DFT results

| Formula | Case | Theory | Nearest-neighbour distance dNN of Pt (neighbour: Se), charge -2 [Å] | Pt displacement from the ideal lattice site, charge state -2 [Å] |
|---|---|---|---|---|
| 2H-tungsten diselenide | platinum incorporated on the tungsten sublattice (Pt_W) | DFT-HSE06 | 2.41 | 0.73 |